{"formula": "BaTi4O9", "sg": "Pmmn", "xc": "an optimally tuned hybrid (PBE-based, with a spin-orbit correction)", "calculated smallest vertical gap minus fundamental gap at the optimally tuned hybrid level [eV]": 0.25}
{"formula": "RaGe6N8", "sg": "Imm2", "xc": "an optimally tuned hybrid (PBE-based, with a spin-orbit correction)", "calculated smallest vertical gap minus fundamental gap at the optimally tuned hybrid level [eV]": 0.36}
{"formula": "behierite (TaBO4)", "xc": "an optimally tuned hybrid (PBE-based, with a spin-orbit correction)", "calculated smallest vertical gap minus fundamental gap at the optimally tuned hybrid level [eV]": 0.05}
{"formula": "Ag2InGaTe4", "sg": "I-4", "xc": "an optimally tuned hybrid (PBE-based, with a spin-orbit correction)", "calculated smallest vertical gap minus fundamental gap at the optimally tuned hybrid level [eV]": 0.00}
{"formula": "NaGe2N3", "sg": "Cmc21", "xc": "an optimally tuned hybrid (PBE-based, with a spin-orbit correction)", "calculated smallest vertical gap minus fundamental gap at the optimally tuned hybrid level [eV]": 0.13}
{"formula": "stannite Cu2ZnSiTe4", "xc": "an optimally tuned hybrid (PBE-based, with a spin-orbit correction)", "calculated smallest vertical gap minus fundamental gap at the optimally tuned hybrid level [eV]": 0.11}
{"formula": "Ag2InGaSe4", "sg": "I-4", "xc": "an optimally tuned hybrid (PBE-based, with a spin-orbit correction)", "calculated smallest vertical gap minus fundamental gap at the optimally tuned hybrid level [eV]": 0.00}
{"formula": "Sc2TeO6", "sg": "P321", "xc": "an optimally tuned hybrid (PBE-based, with a spin-orbit correction)", "calculated smallest vertical gap minus fundamental gap at the optimally tuned hybrid level [eV]": 0.10}